1. orthorhombic WMo$_2$TaS$_8$ (Imm2): rev-vdW-DF2 E$_{form}$ -1.05 eV atom⁻¹